DFT results

| formula | symmetry | case | method | formation energy per atom [eV per atom] |
|---|---|---|---|---|
| Ga2NP | P3m1 | P3m1 order with 12% unlike pairs | PET-OMat-S (machine-learned potential) | -0.24 |